Calculations on C₁₂H₁₆K₂MgN₁₂O₁₆ (#12) with r2SCAN+rVV10 shifted to the HSE06 gap yield a refractive index n (λ → ∞) of 1.67, an electronic contribution to the dielectric constant of 2.78, an optical constant n at 589 nm of 1.69, a birefringence Δn at long wavelengths of 0.315, a birefringence Δn at 589 nm of 0.339 and a V-number of 43.
With r2SCAN+rVV10 shifted to the HSE06 gap, we obtain for C₈H₆CdCl₂N₄ (#63) a refractive index n (λ → ∞) of 1.83, an electronic contribution to the dielectric constant of 3.35, an optical constant n at 589 nm of 1.88, a birefringence Δn at long wavelengths of 0.377, a birefringence Δn at 589 nm of 0.433 and a V-number of 21.
Calculations on Cs2NpF6 (P-3m1) with r2SCAN shifted to the HSE06 gap yield a refractive index n (λ → ∞) of 1.52, an electronic contribution to the dielectric constant of 2.30, an optical constant n at 589 nm of 1.53, a birefringence Δn at long wavelengths of 0.021, a birefringence Δn at 589 nm of 0.022 and a V-number of 82.
With r2SCAN shifted to the HSE06 gap, we obtain for the lithium magnesium uranium selenide Li₃Mg₂USe₆ (#12) a refractive index n (λ → ∞) of 2.56, an electronic contribution to the dielectric constant of 6.58, an optical constant n at 589 nm of 2.91, a birefringence Δn at long wavelengths of 0.082, a birefringence Δn at 589 nm of 0.150 and a direct absorption edge (α = 1 μm⁻¹) of 2.32 eV.
Calculations on the strontium bismuth plutonium oxide SrBiPuO₆ (#163) with r2SCAN shifted to the HSE06 gap yield a refractive index n (λ → ∞) of 2.27, an electronic contribution to the dielectric constant of 5.15, an optical constant n at 589 nm of 2.44, a birefringence Δn at long wavelengths of 0.316, a birefringence Δn at 589 nm of 0.431 and a V-number of 7.0.
With r2SCAN+rVV10 shifted to the HSE06 gap, we obtain for URbSe₂F (#11) a refractive index n (λ → ∞) of 2.10, an electronic contribution to the dielectric constant of 4.42, an optical constant n at 589 nm of 2.23, a birefringence Δn at long wavelengths of 0.396, a birefringence Δn at 589 nm of 0.559 and a direct absorption edge (α = 1 μm⁻¹) of 2.56 eV.
Calculations on spinel CdLu₂Se₄ with r2SCAN+rVV10 shifted to the HSE06 gap yield a refractive index n (λ → ∞) of 2.53, an electronic contribution to the dielectric constant of 6.40, an optical constant n at 589 nm of 2.69, a direct absorption edge (α = 1 μm⁻¹) of 1.66 eV, a theoretical absorption threshold measured from the band-gap energy of 0.15 eV and a direct absorption edge (α = 10 μm⁻¹) of 3.54 eV.
Calculations on Mg4FeO5 (P-1) with r2SCAN+U shifted to the HSE06 gap yield a refractive index n (λ → ∞) of 1.80, an electronic contribution to the dielectric constant of 3.23, an optical constant n at 589 nm of 1.82, a birefringence Δn at long wavelengths of 0.012, a birefringence Δn at 589 nm of 0.014 and a V-number of 40.
With r2SCAN+rVV10 shifted to the HSE06 gap, we obtain for the francium silver magnesium sulfide FrAgMgS₂ (#67) a refractive index n (λ → ∞) of 2.12, an electronic contribution to the dielectric constant of 4.49, an optical constant n at 589 nm of 2.21, a birefringence Δn at long wavelengths of 0.060, a birefringence Δn at 589 nm of 0.071 and a V-number of 17.
With r2SCAN+U shifted to the HSE06 gap, we obtain for UCs₂I₅Br (#8) a refractive index n (λ → ∞) of 1.89, an electronic contribution to the dielectric constant of 3.57, an optical constant n at 589 nm of 1.96, a birefringence Δn at long wavelengths of 0.014, a birefringence Δn at 589 nm of 0.017 and a direct absorption edge (α = 1 μm⁻¹) of 2.84 eV.
Calculations on the barium calcium molybdenum nitride BaCa₂MoN₄ (#61) with r2SCAN shifted to the HSE06 gap yield a refractive index n (λ → ∞) of 2.36, an electronic contribution to the dielectric constant of 5.57, an optical constant n at 589 nm of 2.49, a birefringence Δn at long wavelengths of 0.029, a birefringence Δn at 589 nm of 0.037 and a V-number of 13.
Calculations on MoTeSe (#186) with r2SCAN+rVV10 shifted to the HSE06 gap yield a refractive index n (λ → ∞) of 3.78, an electronic contribution to the dielectric constant of 14.3, an optical constant n at 589 nm of 4.84, a birefringence Δn at long wavelengths of 0.795, a birefringence Δn at 589 nm of 1.317 and a direct absorption edge (α = 1 μm⁻¹) of 1.63 eV.
Calculations on the sodium gold bismuth arsenide Na₄Au₂BiAs (#38) with r2SCAN shifted to the HSE06 gap yield a refractive index n (λ → ∞) of 3.76, an electronic contribution to the dielectric constant of 14.1, an optical constant n at 589 nm of 3.95, a birefringence Δn at long wavelengths of 1.684, a birefringence Δn at 589 nm of 2.157 and a direct absorption edge (α = 1 μm⁻¹) of 0.97 eV.
Calculations on the cesium calcium plutonium bromide Cs₂CaPuBr₆ (#225) with r2SCAN+rVV10 shifted to the HSE06 gap yield a refractive index n (λ → ∞) of 1.86, an electronic contribution to the dielectric constant of 3.47, an optical constant n at 589 nm of 1.79, a direct absorption edge (α = 1 μm⁻¹) of 1.58 eV, a theoretical absorption threshold measured from the band-gap energy of 0.12 eV and a direct absorption edge (α = 10 μm⁻¹) of 6.63 eV.
With r2SCAN shifted to the HSE06 gap + SOC, we obtain for the calcium bismuth phosphide Ca₆Bi₃P (#12) a refractive index n (λ → ∞) of 3.15, an electronic contribution to the dielectric constant of 9.90, an optical constant n at 589 nm of 4.00, a birefringence Δn at long wavelengths of 0.107, a birefringence Δn at 589 nm of 0.178 and a direct absorption edge (α = 1 μm⁻¹) of 1.03 eV.
With r2SCAN+U shifted to the HSE06 gap, we obtain for the bismuth iron fluoride Bi₂FeF₈ (#12) a refractive index n (λ → ∞) of 1.74, an electronic contribution to the dielectric constant of 3.02, an optical constant n at 589 nm of 1.77, a birefringence Δn at long wavelengths of 0.019, a birefringence Δn at 589 nm of 0.017 and a V-number of 33.
With r2SCAN+rVV10 shifted to the HSE06 gap, we obtain for the rubidium lithium vanadium selenide Rb₂LiVSe₄ (#70) a refractive index n (λ → ∞) of 2.27, an electronic contribution to the dielectric constant of 5.14, an optical constant n at 589 nm of 2.66, a birefringence Δn at long wavelengths of 0.091, a birefringence Δn at 589 nm of 0.425 and a direct absorption edge (α = 1 μm⁻¹) of 2.20 eV.
Calculations on Cs2ZrSb2 (Ibam) with r2SCAN+rVV10 shifted to the HSE06 gap yield a refractive index n (λ → ∞) of 2.81, an electronic contribution to the dielectric constant of 7.89, an optical constant n at 589 nm of 2.56, a birefringence Δn at long wavelengths of 1.003, a birefringence Δn at 589 nm of 0.263 and a direct absorption edge (α = 1 μm⁻¹) of 0.87 eV.
Calculations on C₇H₅Cl₂N₃ (#2) with r2SCAN+rVV10 shifted to the HSE06 gap yield a refractive index n (λ → ∞) of 1.81, an electronic contribution to the dielectric constant of 3.27, an optical constant n at 589 nm of 1.85, a birefringence Δn at long wavelengths of 0.301, a birefringence Δn at 589 nm of 0.338 and a V-number of 24.
With r2SCAN+rVV10 shifted to the HSE06 gap, we obtain for Au₃KSeS (#156) a refractive index n (λ → ∞) of 2.67, an electronic contribution to the dielectric constant of 7.13, an optical constant n at 589 nm of 3.07, a birefringence Δn at long wavelengths of 0.227, a birefringence Δn at 589 nm of 0.491 and a direct absorption edge (α = 1 μm⁻¹) of 2.38 eV.
With r2SCAN+rVV10 shifted to the HSE06 gap, we obtain for CsHoS2 (P63/mmc) a refractive index n (λ → ∞) of 2.18, an electronic contribution to the dielectric constant of 4.74, an optical constant n at 589 nm of 2.27, a birefringence Δn at long wavelengths of 0.048, a birefringence Δn at 589 nm of 0.059 and a V-number of 16.
With r2SCAN shifted to the HSE06 gap + SOC, we obtain for the silver bismuth oxide AgBiO₂ (#194) a refractive index n (λ → ∞) of 2.46, an electronic contribution to the dielectric constant of 6.03, an optical constant n at 589 nm of 2.67, a birefringence Δn at long wavelengths of 0.206, a birefringence Δn at 589 nm of 0.309 and a direct absorption edge (α = 1 μm⁻¹) of 2.84 eV.
Calculations on K2RuCl6 (C2/m) with r2SCAN+rVV10 shifted to the HSE06 gap yield a refractive index n (λ → ∞) of 1.98, an electronic contribution to the dielectric constant of 3.90, an optical constant n at 589 nm of 2.09, a birefringence Δn at long wavelengths of 0.103, a birefringence Δn at 589 nm of 0.169 and a direct absorption edge (α = 1 μm⁻¹) of 2.95 eV.
Calculations on the cesium cobalt protactinium oxide Cs₂Co₂PaO₆ (#11) with r2SCAN+U shifted to the HSE06 gap yield a refractive index n (λ → ∞) of 1.95, an electronic contribution to the dielectric constant of 3.80, an optical constant n at 589 nm of 2.03, a birefringence Δn at long wavelengths of 0.190, a birefringence Δn at 589 nm of 0.257 and a direct absorption edge (α = 1 μm⁻¹) of 2.94 eV.
With r2SCAN shifted to the HSE06 gap, we obtain for K4SrPu3O12 (Im-3m) a refractive index n (λ → ∞) of 2.21, an electronic contribution to the dielectric constant of 4.89, an optical constant n at 589 nm of 2.69, a direct absorption edge (α = 1 μm⁻¹) of 2.28 eV, a theoretical absorption threshold measured from the band-gap energy of 0.21 eV and a direct absorption edge (α = 10 μm⁻¹) of 2.30 eV.
Calculations on the strontium scandium antimonide Sr₃ScSb₃ (#14) with r2SCAN+rVV10 shifted to the HSE06 gap yield a refractive index n (λ → ∞) of 2.87, an electronic contribution to the dielectric constant of 8.26, an optical constant n at 589 nm of 4.02, a birefringence Δn at long wavelengths of 0.122, a birefringence Δn at 589 nm of 0.608 and a direct absorption edge (α = 1 μm⁻¹) of 1.76 eV.
Calculations on the barium silver fluoride BaAg₂F₆ (#15) with r2SCAN shifted to the HSE06 gap yield a refractive index n (λ → ∞) of 1.64, an electronic contribution to the dielectric constant of 2.69, an optical constant n at 589 nm of 1.71, a birefringence Δn at long wavelengths of 0.176, a birefringence Δn at 589 nm of 0.242 and a V-number of 7.4.
With r2SCAN+U+rVV10 shifted to the HSE06 gap, we obtain for FeGeF₄ (#15) a refractive index n (λ → ∞) of 1.73, an electronic contribution to the dielectric constant of 2.98, an optical constant n at 589 nm of 1.77, a birefringence Δn at long wavelengths of 0.110, a birefringence Δn at 589 nm of 0.140 and a V-number of 21.
Calculations on the barium lanthanum gallium selenide Ba₂LaGaSe₅ (#2) with r2SCAN+rVV10 shifted to the HSE06 gap yield a refractive index n (λ → ∞) of 2.40, an electronic contribution to the dielectric constant of 5.77, an optical constant n at 589 nm of 2.55, a birefringence Δn at long wavelengths of 0.050, a birefringence Δn at 589 nm of 0.062 and a direct absorption edge (α = 1 μm⁻¹) of 3.20 eV.
With r2SCAN shifted to the HSE06 gap, we obtain for the lanthanum chromium oxide La₆CrO₁₂ (#148) a refractive index n (λ → ∞) of 2.36, an electronic contribution to the dielectric constant of 5.58, an optical constant n at 589 nm of 3.11, a birefringence Δn at long wavelengths of 0.072, a birefringence Δn at 589 nm of 0.003 and a direct absorption edge (α = 1 μm⁻¹) of 2.11 eV.
With r2SCAN+rVV10 shifted to the HSE06 gap, we obtain for the potassium lanthanum yttrium sulfide K₃La₂YS₆ (#12) a refractive index n (λ → ∞) of 2.14, an electronic contribution to the dielectric constant of 4.57, an optical constant n at 589 nm of 2.24, a birefringence Δn at long wavelengths of 0.110, a birefringence Δn at 589 nm of 0.135 and a V-number of 15.
Calculations on MgZnO2 (Pna21) with r2SCAN shifted to the HSE06 gap yield a refractive index n (λ → ∞) of 1.77, an electronic contribution to the dielectric constant of 3.12, an optical constant n at 589 nm of 1.80, a birefringence Δn at long wavelengths of 0.010, a birefringence Δn at 589 nm of 0.012 and a V-number of 29.